a shorted capacitor of polar (Pca21) Hf0.5Zr0.5O2 (001) between Ti-ended TiN(111) electrodes, 8 cation planes thick, ordered alloy, rock-salt TiN strained to fit the film, abrupt single-domain model, polarization counted from cubic fluorite, with 1/2 O added for each outermost cation at its top interface, polarized toward the top interface | PBEsol on r2SCAN+rVV10 geometries (remark: not checked against measurements) | Ez in the film (+z along the out-of-plane polarization) -1.6 MV/cm
shorted metal-ferroelectric-metal structure of Pca2_1 HfO2(111) with Ru(0001) as top and bottom electrodes, 6 cation planes thick, hcp Ru strained to fit the film, abrupt single-domain model, polarization counted from cubic fluorite, with 1/2 O removed and 1/2 F added for each outermost cation at its top interface, polarized toward the top interface | RPBE on r2SCAN+rVV10 geometries (remark: not checked against measurements) | Ez in the film (+z along the out-of-plane polarization) 0.8 MV/cm
ferroelectric orthorhombic (Pca2_1) Hf0.5Zr0.5O2(001) sandwiched between RuAl(110) electrodes under short-circuit conditions, 8 cation planes thick, ordered alloy, CsCl-type RuAl strained to fit the film, abrupt single-domain model, polarization counted from cubic fluorite, with 1 O added for each outermost cation at its top interface, polarized away from the top interface | RPBE on r2SCAN+rVV10 geometries (remark: not checked against measurements; an electrode reconstructed) | Ez in the film (+z along the out-of-plane polarization) 0.5 MV/cm
zero-bias junction of FE Hf0.5Zr0.5O2(001) (Pca2_1) with Ta-terminated TaN(111) on both sides, 8 cation planes thick, ordered alloy, rock-salt TaN strained to fit the film, abrupt single-domain model, polarization counted from cubic fluorite, with 1/2 O removed and 1/2 F added for each outermost cation at its top interface, polarized away from the top interface | RPBE on r2SCAN+rVV10 geometries (remark: not checked against measurements) | Ez in the film (+z along the out-of-plane polarization) 3.0 MV/cm
a shorted capacitor of tetragonal (P4mm) PbZr0.5Ti0.5O3 (001) between Rh(001) electrodes, 17 cation planes thick, ending in (Zr,Ti)O2, ordered alloy, fcc Rh strained to fit the film, abrupt single-domain model | TASK on r2SCAN+rVV10 geometries (remark: not checked against measurements; the electrode is strained by up to 6.0%) | Ez in the film (+z along the out-of-plane polarization) -3.3 MV/cm
SrMoO3(001)/wz-GaN(0001)/SrMoO3(001) heterostructure in short circuit with MoO2 electrode termination at both interfaces, monodomain film of 8 cation layers, SrMoO3 in the cubic perovskite structure strained to match it, abrupt interfaces | RPBE on r2SCAN+rVV10 geometries (remark: not checked against measurements; a band edge is near the Fermi level in r2SCAN+rVV10, so carriers may spill into the film) | Ez in the film (+z along the out-of-plane polarization) -6.2 MV/cm